Simulation summary

With r2SCAN+D3(BJ), we obtain for W2MoS6 (Cm) (+2.4% biaxial strain in the (001) plane) a d_max from S to its first coordination shell of 2.420 Å and a perpendicular strain ε⊥ along the (001) normal of -0.703 %.
With GW (G0W0 from HSE06), we obtain for AlSiTe3 (C2/m) (+1% biaxial strain in the (001) plane) a calculated Eg^dir of 2.042 eV.
With r²SCAN, we obtain for CdHgSeTe (Pm) (+0.8% uniaxial strain along [001]) (remark: without LO-TO splitting) a highest phonon wavenumber at q = 0 (without LO–TO splitting) of 169 cm⁻¹.
With r2SCAN50+SOC, we obtain for CsCdTlCl6 (P312) (+0.75% biaxial strain in the (0001) plane) a calculated electronic band gap of 6.5 eV.
Calculations on Al4TeSeS2 (R3m) (at 2 GPa) with DD-r2SCANH yield a calculated Eg^dir of 2.541 eV.
Calculations on TiMnPt2 (I4/mmm) with LDA yield a total magnetic moment per atom of 0.8 μB/atom.
With HSE, we obtain for HfNbCSi (Pmn21) (remark: doubtful: it includes the strain energy of another functional's geometry) a formation energy from the elements of -0.5 eV/atom.
Calculations on MgZn3STe3 (Pmm2) with r²SCAN yield a crystallographic density Dx of 4.839 g/cm3, a mean nearest-neighbor separation of 2.535 Å, an a of 4.252 Å, a b of 8.606 Å, a cell parameter along the c axis of 5.959 Å and an average distance between Te and its 4 nearest neighbours of 2.681 Å.
With r²SCAN, we obtain for AgZn3InTe5 (P1) a bulk modulus B of 46 GPa.
Calculations on NaBVO4 (I-4) with PBEsol+SOC yield a total magnetic moment per atom of 0.1 μB/atom.
With r2SCAN+SOC, we obtain for Hg4Zn3Se2Te5 (R3m) (+2.4% biaxial strain in the (11-20) plane) a strain energy per atom of 8.581 meV/atom and a mean biaxial stress (tension positive) of 1.846 GPa.
Calculations on Cu2InSnSb2 (R3m) (on the lattice of Au2InSnSb2) with OFR2 (remark: doubtful: it relaxed to a cell whose proportions differ from the given one's by over 8%) yield a calculated electronic band gap of 0.0 eV.
With r²SCAN, we obtain for copper cadmium germanium sulfide (Cu2CdGeS4) (I-42m) a formation energy from the elements of -0.5 eV/atom.
Calculations on ScInN2 (R3m) with r²SCAN yield a calculated electronic band gap of 1.3 eV.
With rMS-RPBEl, we obtain for BeCdSeTe (Pmm2) (+1.5% uniaxial strain along [001], other dimensions held) a calculated Eg^dir of 1.203 eV.
With MACE-MPA-0 (machine-learned potential), we obtain for BaSr3Mg2As4 (Cm) a mean atomic volume of 30 Å^3/atom.